| compound | symmetry | theory | result |
|---|---|---|---|
| Ag2PbCdF6 | P21/c | r2SCAN | electrons per atom (filled shells, Ag 4d) 9.9; band centre from the valence band top (filled shells, Ag 4d) -0.83 eV; electrons per atom (filled shells, Pb 6s) 1.9; band centre from the valence band top (filled shells, Pb 6s) -5.08 eV; electrons per atom (filled shells, Pb 6p) 0.7; band centre from the valence band top (filled shells, Pb 6p) -3.98 eV |
| ZrTa₂Nb₆ | C2/m, no. 12 | r2SCAN | reflectance (450 nm) 52 %; reflectance (550 nm) 50 %; reflectance (633 nm) 57 %; reflectance (650 nm) 59 % |
| SrV₂(P₂O₇)₂ | P-1, no. 2 | r2SCAN+U | electrons per atom (filled shells, V 3d) 3.0; band centre from the valence band top (filled shells, V 3d) -2.36 eV; electrons per atom (filled shells, P 3p) 1.1; band centre from the valence band top (filled shells, P 3p) -7.08 eV; electrons per atom (filled shells, O 2p) 5.0; band centre from the valence band top (filled shells, O 2p) -4.69 eV |
| MgAg2Zn2 | P4/mbm | r2SCAN | nearest neighbours (Ag–Zn) 2.61 Å; nearest neighbours (Mg–Ag) 2.86 Å |